First-principles data

Zn2SiO4 in the amorphous state, reaction Si-O + NH3 → Si-NH2 + H-O of one molecule with one Si-O bond, at one 1.65 Å bond picked for a low product, with the attacked Si bonded to 4 O, and the leaving O to 1 Si and 2 Zn at angles of 119° and 123° to the bond / rev-vdW-DF2 on r2SCAN+rVV10 geometries (remark: barely checked against measurements; a learned potential made the glass; other bonds change too; probably about 0.2 eV too low, to judge by coupled cluster on molecules; the search is unsure in glasses with a metal; includes the molecule's move from another atom, where it may react more easily) / activation energy relative to the molecule's lowest-energy state next to the bond 0.14 eV
hexagonal wurtzite Zn0.67Mg0.33O(0001) slab between the N-terminated (111) surfaces of two VN electrodes shorted together, 8 cation planes thick, ordered alloy with zigzag chains of the rarer cation, rock-salt VN strained to fit the film, abrupt single-domain model / RPBE on r2SCAN+rVV10 geometries (remark: the same calculation in r2SCAN+rVV10 missed its lab check; an electrode reconstructed; a band edge may be pinned at the Fermi level; includes any change in the interface's bonding) / switching-induced shift of the electron injection barrier (P away from minus toward the electrode) -0.40 eV
amorphous Ga-Zn oxide (Ga:Zn = 2:1), Zn atom (bonded to 3 O at 1.90 to 1.94 Å), defect-free, quenched sample 3 / r2SCAN with semicore states (remark: such values missed their lab check; a learned potential made the glass) / C_Q(⁶⁷Zn) 51.6 MHz
zircon-type hafnium silicate, cobalt dopant on a hafnium site (Co_Hf), charge 0, spin 5/2, about Cs symmetry, nucleus: Hf with 8 O at 2.08 to 2.28 Å, 3.84 Å from the atom with the most spin / PBEsol on HSE06 geometries (remark: hardly checked against measurements for such a metal; the isotropic part lacks core polarization) / ¹⁷⁷Hf Fermi contact hyperfine interaction -2.29 MHz / ¹⁷⁷Hf anisotropic hyperfine parameter b (A∥ = a + 2b) -0.05 MHz
displacement of 3 H2O from [Cu(H2O)6]²⁺(aq) by C5H10NO2S⁻(aq) to form [Cu(C5H10NO2S)(H2O)3]⁺(aq), ligand, in any protonation state: L-methioninate / LC-ωPBE-D3(BJ)/SMD//B3LYP-D4 with no outer waters (remark: the same calculation in ωB97M-V/SMD missed its lab check; the method's mean absolute error on like measurements is 10.4 log units) / log₁₀ K_bind (25 °C) 24.8
NiF2 (bulk) in P42/mnm, etch reaction NiF2(s) + NH3(g) → NiF2(NH3)(g) / RPBE//r2SCAN+rVV10 (remark: only r2SCAN+rVV10 has a lab check's verdict) / total reaction energy per atom removed 0.68 eV
cubic lanthanum oxide, antimony dopant on a lanthanum site (Sb_La), on the 8a site with 6 O neighbours at a mean 2.45 Å / G₀W₀@r2SCAN + r2SCAN relaxation energies (remark: r2SCAN misplaces the host's 4f levels; the host's gap may be too narrow; not converged with the cell's size; not checked against measurements) / (0/2+) level relative to the valence band maximum 2.91 eV / (2−/0) level relative to the valence band maximum 4.19 eV
ZnF2(101), reaction Zn* + 2 F* + CH4(g) → Zn vacancy + ZnF(CH3)(g) + HF(g) at a top Zn atom (originally bonded to 5 F), 1.32 nm² cell / RPBE//r2SCAN+rVV10 (remark: r2SCAN+rVV10 missed its lab check on which materials etch) / total reaction energy per atom removed 2.63 eV